Computed values

When an anatase-type TiO₂–SiO₂ superlattice with (001) stacking (alternating layers 5 and 1 cation planes thick, no external stress, I-4m2 structure, ideal anatase setting with a ≤ b) is calculated with PBEsol on r²SCAN+rVV10 geometries (remark: not checked against measurements; functionals give different space groups), the mean Born effective charge of O along a is -2.99 e, the mean Born effective charge of O along b is -2.99 e and the mean Born effective charge of O along c is -2.59 e.